Simulation summary

## SnGeO4 (space group P2_1/c, no. 14)
DFT (PBE) results
hole mass (harmonic mean over directions): 1.519 m_e

## Y2In3BN6 (space group Cm)
DFT (PBE) results
remark: doubtful
hole mass (harmonic mean over directions): 1.339 m_e

## BaSrZr2O6 (space group Amm2, no. 38)
DFT-LDA results
remark: doubtful
hole mass (harmonic mean over directions): 1.290 m_e

## MnSe (space group R-3m), +2% biaxial strain in the (11-20) plane
DFT-LDA results
remark: doubtful: the gap is so narrow that the bands may be inverted
hole mass (harmonic mean over directions): 0.191 m_e

## ZrSnS4 (space group I-4)
r²SCAN+rVV10 results
remark: doubtful
hole mass (harmonic mean over directions): 1.069 m_e

## 2H-SiC (space group P63mc), -0.75% uniaxial strain along [11-20]
GLLB-SC results
hole mass (harmonic mean over directions): 0.702 m_e
measured: unstrained SiC (phase not stated): hole mass = 1 m_e

## CdMgSn2O6 (space group R3, no. 146)
PBE+D3 results
hole mass (harmonic mean over directions): 2.290 m_e

## Ga4P3As (space group Amm2), at 1.5 GPa
DFT (PBE) results
hole mass (harmonic mean over directions): 0.172 m_e